{"compound": "NbMoAl4", "space_group": "F222", "method": "PBE", "a [Å]": 5.034, "unit cell dimension b [Å]": 8.429, "c-axis lattice parameter [Å]": 9.127, "density ρ [g cm⁻³]": 5.090, "mean NN distance [Å]": 2.696, "shortest bond length from Mo to its first coordination sphere [Å]": 2.696}
{"compound": "Al3B3N5P", "space_group": "Amm2", "method": "rev-vdW-DF2", "ΔE_f [eV per atom]": -0.53}